First-principles data

Q: What does DD-r2SCAN give for the (N_O–Si_Ga) defect complex in ZnGaInO₄ (P2/m, no. 10) (ordered cations, at the O site with nearest neighbours 2 Ga + 2 Zn (d_avg = 2.03 Å), spin moment 1 μB in the +3 charge state and 0 μB in the +2 charge state) (remark: the pair isn't bound at some charges)?
A: The E(3+/2+) - E_VBM is 1.27 eV and the E_CBM - E(3+/2+) is 2.81 eV.

Q: What does DD-RSH-CAM give for Sr_In in bixbyite In₂O₃ (Ia3̄, no. 206) (site 8a, first coordination shell 6 × O, average site–O distance 2.18 Å) (remark: the host's gap may be too wide; this method missed its lab check)?
A: The E(+/−) - E_VBM is 1.77 eV and the E_CBM - E(+/−) is 1.91 eV.

Q: What does DFT (r2SCAN) give for Ti on Si's site next to a vacancy of N in β-Si3N4 (P63/m) (on the N site with 3 Si neighbours at a mean 1.74 Å, net spin 1 μB at charge -2 and 2 μB at charge -3) (remark: the spin is unsure; this method missed its lab check)?
A: The E(2−/3−) - E_VBM is 4.89 eV and the E_CBM - E(2−/3−) is 0.10 eV.

Q: What does G0W0 from r2SCAN + r2SCAN relaxation energies give for N_S in ordered ZnSe₀.₂₅S₀.₇₅ (P4̄3m, no. 215) (ordered phase of the alloy) (remark: not converged with the cell's size; may be too deep; the host's gap may be too narrow; not checked against measurements)?
A: The E(0/−) - E_VBM is 0.24 eV.

Task: estimate the DFT (r2SCAN) result for the (Zr_Si–Oᵢ) defect complex in quartz (SiO₂) (P3₂21, no. 154) (lowest-energy configuration for each charge state) (remark: not checked against measurements).
Answer: E(−/2−) - E_VBM 3.35 eV

Task: estimate the r2SCAN with HSE06 band edges result for Nb_Al in YAG (Al₅Y₃O₁₂) (Ia3̄d, no. 230) (site 16a, first coordination shell 6 × O, average site–O distance 1.92 Å) (remark: less sure for a partly filled d or f shell; a charge may not be stable; the carriers may be the host's own; the host's gap may be too narrow).
Answer: E(−/2−) - E_VBM 6.17 eV and E_CBM - E(−/2−) 0.08 eV

Q: What does hybrid DFT (HSE06) give for Si_Hf in polar orthorhombic HfO₂ (Pca2₁, no. 29) (spin-polarized, total moment 1 μB at charge state -1 and 0 μB at charge state -2)?
A: The E(−/2−) - E_VBM is 5.06 eV and the E_CBM - E(−/2−) is 1.03 eV.

Task: estimate the DFT (r2SCAN) result for Ag interstitial in a-Si₃N₄ (energetically preferred site of each cell, arithmetic mean over cells) (remark: not checked against measurements; a learned potential made the glass; the guest binds to a flaw of the glass in some cells; charge or spin leaves the guest in some cells; inside a band).
Answer: E(2+/+) - E_VBM -0.37 eV

Task: estimate the G0W0 from r2SCAN + r2SCAN relaxation energies result for Br_O in LiNbO3-type TaLiO₃ (remark: an unsure finite-size correction; the host's gap is unsure; not converged with the cell's size; not checked against measurements).
Answer: E(5+/3+) - E_VBM 1.09 eV

Task: estimate the r2SCAN with HSE06 band edges result for Li_Al in ordered Sc₀.₁₂₅Al₀.₈₇₅N (Cm, no. 8) (alloy with ordered site occupancy, 2a crystallographic site with 4 adjacent nitrogen atoms, 1.91 Å away on average) (remark: the carriers may be the host's own; a charge may not be stable; the host's gap may be too narrow).
Answer: E(2+/+) - E_VBM 0.53 eV and E_CBM - E(2+/+) 4.81 eV

Task: estimate the hybrid DFT (HSE06) result for Sb on Se's site in Ge4SeS3 (P-1) (an ordered alloy) (remark: not checked against measurements).
Answer: E(+/0) - E_VBM 0.10 eV, E_CBM - E(+/0) 1.53 eV, E(0/−) - E_VBM 0.47 eV and E_CBM - E(0/−) 1.17 eV

Q: What does DFT (r2SCAN) give for Pt_Ga in GaP (spin-polarized, total moment 2 μB at charge state +1 and 3 μB at charge state 0) (remark: the spin is unsure; this method missed its lab check)?
A: The E(+/0) - E_VBM is 0.20 eV and the E_CBM - E(+/0) is 1.65 eV.

Task: estimate the DD-r2SCAN result for Ru_Ti in tetragonal TiSrO₃ (spin-polarized, total moment 3 μB at charge state +1 and 2 μB at charge state 0) (remark: depends on the cell's size; may include a distortion of the host itself).
Answer: E(+/0) - E_VBM 2.16 eV and E_CBM - E(+/0) 1.59 eV

Q: What does hybrid DFT (HSE06) give for interstitial Si in MgZn3Se4 (P-43m) (an ordered alloy) (remark: a lower state may be missing; a charge may not be stable; the host's gap may be too narrow; this method missed its lab check)?
A: The E(2+/+) - E_VBM is 1.55 eV, the E_CBM - E(2+/+) is 1.09 eV, the E(+/0) - E_VBM is 1.61 eV and the E_CBM - E(+/0) is 1.02 eV.

Q: What does r2SCAN with HSE06 band edges give for Cd on Be's site in wurtzite BeO (P63mc) (remark: a charge may not be stable; the host's gap may be too narrow)?
A: The E(0/−) - E_VBM is 8.10 eV, the E_CBM - E(0/−) is 1.47 eV, the E(−/2−) - E_VBM is 8.25 eV and the E_CBM - E(−/2−) is 1.31 eV.

Q: What does DD-r2SCAN give for the (Se_Si–Niᵢ) defect complex in Si (spin-polarized, total moment 1 μB at charge state +1 and 0 μB at charge state 0)?
A: The E(+/0) - E_VBM is 0.75 eV and the E_CBM - E(+/0) is 0.40 eV.

Q: What does r2SCAN with HSE06 band edges + a polaron self-interaction correction give for Gd_B in BN (F4̄3m, no. 216) (remark: not converged with the cell's size; the host's gap may be too narrow; 4f levels left out)?
A: The E(+/0) - E_VBM is 0.70 eV and the E_CBM - E(+/0) is 5.08 eV.

Task: estimate the r2SCAN with HSE06 band edges result for Pd_Al in rhombohedral perovskite AlLaO₃ (remark: less sure for a partly filled d or f shell; r2SCAN misplaces the host's 4f levels; the host's gap may be too narrow).
Answer: E(+/0) - E_VBM 2.86 eV, E_CBM - E(+/0) 2.46 eV, E(0/−) - E_VBM 3.16 eV, E_CBM - E(0/−) 2.16 eV, E(−/3−) - E_VBM 4.23 eV and E_CBM - E(−/3−) 1.09 eV

Task: estimate the DFT (r2SCAN) result for the (B_C–Be_Si) defect complex in 4H-SiC (P6₃mc, no. 186) (lowest-energy configuration for each charge state) (remark: not checked against measurements).
Answer: E(−/2−) - E_VBM 1.67 eV, pressure coefficient of the (-1/-2) charge transition level with respect to the valence band edge 0 meV/GPa and pressure dependence of the (-1/-2) level depth below E_C, d(E_C − E_T)/dP 2 meV/GPa

Q: What does DFT (r2SCAN) give for interstitial H next to interstitial N in wurtzite GaN (P63mc) (net spin 1 μB at charge +1 and 0 μB at charge 0) (remark: this method missed its lab check)?
A: The E(+/0) - E_VBM is 1.22 eV and the E_CBM - E(+/0) is 1.15 eV.

Task: estimate the r2SCAN with HSE06 band edges result for Br on O's site in ferroelectric LiNbO3 (R3c) (remark: an unsure finite-size correction; the host's gap is unsure; this method missed its lab check).
Answer: E(7+/5+) - E_VBM 1.09 eV, E_CBM - E(7+/5+) 3.94 eV, E(5+/+) - E_VBM 1.65 eV and E_CBM - E(5+/+) 3.39 eV

Task: estimate the dielectric-dependent range-separated hybrid r2SCAN result for 2% biaxially compressed free-standing ML 2H-WS₂ containing one Ti_W defect (remark: such values missed their lab check).
Answer: E(0/−) - E_VBM 1.16 eV, E_CBM - E(0/−) 1.96 eV, defect level ε(0/-1) with respect to the vacuum level -5.20 eV, E(−/2−) - E_VBM 2.16 eV, E_CBM - E(−/2−) 0.96 eV and defect level ε(-1/-2) with respect to the vacuum level -4.20 eV

Task: estimate the DD-RSH-CAM result for interstitial Cl in ZrO2 (Pca21) (remark: a lower state may be missing; a charge may not be stable; the carriers may be the host's own; this method missed its lab check).
Answer: E(3−/4−) - E_VBM 5.96 eV and E_CBM - E(3−/4−) 0.52 eV

Task: estimate the DD-RSH-CAM result for Fe_Al in ordered Ga₀.₅Al₀.₅Sb (P4̄m2, no. 115) (ordered phase of the alloy) (remark: spin-orbit coupling matters here, and is left out; may be too deep; less sure for a partly filled d or f shell; this method missed its lab check).
Answer: E(0/−) - E_VBM 0.20 eV and E_CBM - E(0/−) 0.97 eV

Q: What does HISS give for P_O in rutile SnO₂ (P4₂/mnm, no. 136) (spin-polarized, total moment 1 μB at charge state +4 and 0 μB at charge state +3) (remark: it has rearranged away from the named sites; one charge is never the lowest (negative U); the same atoms are lower as another defect; an unsure charge correction; this method missed its lab check)?
A: The E(4+/3+) - E_VBM is 3.22 eV and the E_CBM - E(4+/3+) is 0.83 eV.

Q: What does DFT (r2SCAN) give for the (Y_Zr–V_O) defect complex in ordered Hf₀.₅Zr₀.₅O₂ (Pc, no. 7) (O site, 1 Hf + 2 Zr neighbours at a mean 2.11 Å, net moment 1 μB at charge -2 and 0 μB at charge -3) (remark: one charge is never the lowest (negative U); the pair isn't bound at some charges; this method missed its lab check)?
A: The E(2−/3−) - E_VBM is 4.43 eV and the E_CBM - E(2−/3−) is 0.04 eV.

Q: What does r2SCAN+rVV10 with HSE06 band edges + a hydrogenic model with r2SCAN's band mass give for Ge_Sb in BiSbTe₃ (P2/m, no. 10) (ordered phase of the alloy) (remark: an unsure finite-size correction; spin-orbit coupling matters here, and is left out; this method missed its lab check)?
A: The E(0/−) - E_VBM is 0.00 eV and the E_CBM - E(0/−) is 0.60 eV.

Task: estimate the DD-RSH-CAM result for Pb_Al in ordered AlSb₀.₁₂₅As₀.₈₇₅ (F4̄3m, no. 216) (ordered alloy, 16e site, CN = 4 (As), mean bond 2.48 Å) (remark: spin-orbit coupling matters here, and is left out; a charge may not be stable; this method missed its lab check).
Answer: E(0/−) - E_VBM 1.71 eV and E_CBM - E(0/−) 0.07 eV

Task: estimate the hybrid DFT (HSE06) result for Al_N in AlN (spin-polarized, total moment 2 μB at charge state +2 and 3 μB at charge state +1).
Answer: E(2+/+) - E_VBM 2.75 eV and E_CBM - E(2+/+) 2.84 eV

Task: estimate the HSE06 on r2SCAN geometries result for interstitial Ta in a-SiN:H with 20 at.% H (energetically preferred site of each cell, arithmetic mean over cells) (remark: not checked against measurements; the glass is a bond-switching model; the guest binds to a flaw of the glass in some cells).
Answer: E(4+/2+) - E_VBM 1.20 eV

Task: estimate the r2SCAN with HSE06 band edges result for Ir_Mg in rutile MgF₂ (P4₂/mnm, no. 136) (remark: spin-orbit coupling matters here, and is left out; less sure for a partly filled d or f shell; an unsure finite-size correction; the host's gap may be too narrow).
Answer: E(2+/+) - E_VBM 1.76 eV and E_CBM - E(2+/+) 7.71 eV

Task: estimate the hybrid DFT (HSE06) result for Cr on Zn's site in wurtzite ZnO (P63mc) (net spin 2 μB at charge +2 and 3 μB at charge +1).
Answer: E(2+/+) - E_VBM 1.48 eV and E_CBM - E(2+/+) 1.07 eV